Calculated properties

When an ordered monolayer of the amine C10H6F17N (R-NH2 → RNH2*, R = 1H,1H,2H,2H-perfluorodecyl) on clean Ir(111) single-crystal surface (coverage 2.62 molecules nm⁻², 1 per surface cell) is calculated with r2SCAN+rVV10 on rev-vdW-DF2 geometries (remark: this kind of calculation missed its lab check; such changes were mostly too negative), the coating-induced work function change is -1.33 eV.
We ran HSE on a La$_\text{Hf}$-W$_\text{Hf}$ pair in HfZrO$_4$ (HZO) in Pc, #7 (polar orthorhombic phase, Hf and Zr in alternate (001) planes, charge -1, spin 1, about C1 symmetry, nucleus: Zr with 7 O at 2.03 to 2.26 Å, 3.45 Å from the atom with the most spin) and found that its Voronoi atomic spin population ρ is 0.005 electrons, its s-projected spin magnetization within the atom's PAW sphere is 0.002 electrons and its d-orbital spin population in the atom's PAW sphere is 0.003 electrons.